{"formula": "an extra Br atom in amorphous Ti35Si22N43", "case": "in one cell, at the most stable site, with nearby atoms Ti 2.52, Ti 2.63, Ti 2.69, Ti 2.71 Å away", "xc": "DFT (r2SCAN)", "remark": "a most stable site has a host atom moved to another place, and a lower one may have been missed; a learned potential made the glass", "lowest of the three normal-mode frequencies of bromine in a rigid host [cm^-1]": 129, "partial-Hessian vibrational frequency (only the Br atom displaced, middle of three modes) [cm^-1]": 173, "wavenumber of the highest of three localised bromine modes in a rigid host [cm^-1]": 216}